When Sn5Ge3C2 (Cm) is calculated with GGA-PBE, the average distance from the C site to its 4 nearest neighbors is 2.254 Å.

When CSiO4 (P2_1) is calculated with GGA-PBE, the average distance from the C site to its 4 nearest neighbors is 1.415 Å.

We ran GGA-PBEsol on SiC (Cm) and found that its average distance from the C site to its 4 nearest neighbors is 1.801 Å.

When CSi2O6 (C2) is calculated with DFT-LDA, the average distance from the C site to its 4 nearest neighbors is 1.379 Å.

When Ge11C3 (Cm) is calculated with r²SCAN, the average distance from the C site to its 4 nearest neighbors is 2.079 Å.

We ran GGA-PBE on CSnO4 (P2_1) and found that its average distance from the C site to its 4 nearest neighbors is 1.402 Å.

We ran r²SCAN on C5Si11 (Pm) and found that its average distance from the C site to its 4 nearest neighbors is 1.843 Å.

When C2SiN4 (Cc) is calculated with GGA-PBE, the average distance from the C site to its 4 nearest neighbors is 1.568 Å.

We ran r²SCAN on C2Si3O10 (C2) and found that its average distance from the C site to its 4 nearest neighbors is 1.390 Å.

When CSi11 (Cm) is calculated with GGA-PBEsol, the average distance from the C site to its 4 nearest neighbors is 2.035 Å.

We ran GGA-PBE on Ge3C (P2/m) and found that its average distance from the C site to its 4 nearest neighbors is 1.998 Å.

When Si3CO8 (C2) is calculated with GGA-PBEsol, the average distance from the C site to its 4 nearest neighbors is 1.391 Å.

We ran GGA-PBE on CSi4 (Cm) and found that its average distance from the C site to its 4 nearest neighbors is 1.973 Å.

We ran GGA-PBE on SnC5Si2 (Cm) and found that its average distance from the C site to its 4 nearest neighbors is 1.777 Å.

When C5Si7 (Cm) is calculated with GGA-PBEsol, the average distance from the C site to its 4 nearest neighbors is 1.817 Å.

We ran r²SCAN on Sn7C (Cm) and found that its average distance from the C site to its 4 nearest neighbors is 2.356 Å.

When GeC2O6 (C2) is calculated with GGA-PBE, the average distance from the C site to its 4 nearest neighbors is 1.404 Å.

When CGeSi10 (Cm) is calculated with r²SCAN, the average distance from the C site to its 4 nearest neighbors is 2.079 Å.

When C2Ge5Si5 (Pm) is calculated with GGA-PBEsol, the average distance from the C site to its 4 nearest neighbors is 2.111 Å.